{"formula": "NaSr2IO6", "sg": "P21/c, no. 14", "xc": "r²SCAN", "pressure derivative of the band gap [meV/GPa]": 63.3, "theoretical volumetric deformation potential of the energy gap [eV]": -5.02, "theoretical derivative of the smallest direct gap with respect to ln V [eV]": -4.76, "hydrostatic bulk modulus [GPa]": 79.2}
{"formula": "Zr3PdZn8", "sg": "R3m, no. 160", "xc": "r²SCAN", "shear modulus [GPa]": 60.7, "Young's modulus (Y) [GPa]": 156, "Poisson's coefficient ν": 0.28, "crystallographic density Dx [g/cm3]": 7.91, "hydrostatic bulk modulus [GPa]": 121, "universal anisotropy index A^U": 0.04}